Calculated properties

crystal; system; method; remark; energy referenced to carbon adsorbed on the surface [eV]
subsurface interstitial C under the Si-terminated C54-TiSi2(111) surface; axes a < b < c, 1.5 C atoms/nm², most stable site up to 2.15 Å deep; rev-vdW-DF2; "this method missed its lab check on pure metals; the clean surface is partly reconstructed; a host atom moved far off its site; reference state: a host atom moved far off its site"; 0.83